We ran B2GP-PLYP-D3(BJ)//ωB97X-D3(BJ) on the gas-phase dissociative ionization e⁻ + SnMeCl2 → SnCl2 + CH3⁺ + 2 e⁻ (remark: not checked against measurements) and found that its thermochemical threshold E_th(0 K) is 10.64 eV.